{"formula": "indium aluminum phosphide (InAl3P4)", "sg": "P-43m", "case": "bromine replacing phosphorus (Br_P), ordered compound, μi set to the pure elements", "xc": "rev-vdW-DF2 with HSE06 band edges", "remark": "not checked against measurements", "formation energy ΔEf with the Fermi level at the center of the bandgap [eV]": 1.22, "preferred defect charge q with the electron chemical potential at mid-gap [e]": 2}
{"formula": "single-silanol-terminated (101) surface of α-cristobalite SiO2 with a hydroxyl density of 4.9 nm⁻²", "case": "etch step (*O)SiF(CH3)2 + H2O(g) → *OH + SiF(CH3)2(OH)(g) (H2O breaking the last Si-O back bond), 1.63 nm² supercell", "xc": "r2SCAN+rVV10", "remark": "not checked against measurements", "reactant adsorption energy (negative if bound) [eV]": -0.71, "net energy change from isolated reactants to isolated products [eV]": 0.43, "relative energy of the adsorbed product state (separated reactants = 0) [eV]": -0.39, "desorption energy E_des of the volatile product [eV]": 0.83}
{"formula": "Be/Sb co-substituted rutile TiO2 (1 Be and 2 Sb per 16 f.u., each replacing one Ti)", "case": "lowest in energy of the arrangements tried, relaxed to σij = 0, P1 space group, indexed on the ideal rutile cell with a ≤ b", "xc": "r2SCAN+rVV10", "remark": "not checked against measurements; the rutile cell is partly reconstructed; the rutile cell can't hold a distortion that may lower it; undoped rutile TiO2 comes out much too soft; includes local shifts around the defects", "mean Ti polar displacement along the a axis [Å]": 0.025, "mean polar displacement Δ_Ti along b [Å]": 0.010, "average polar shift of Ti in the c direction [Å]": 0.016}
{"formula": "amorphous gallium zinc oxide with an atomic Ga:Zn ratio of 2:1", "case": "O atom (bonded to 2 Ga and 1 Zn at 1.83 to 1.95 Å) (the higher in coupling of 2 such), quenched sample no. 5, free of defects", "xc": "r²SCAN", "remark": "such values missed their lab check; a learned potential made the glass", "¹⁷O quadrupole coupling C_Q (eQV_zz/h) [MHz]": 5.41, "EFG tensor asymmetry": 0.64}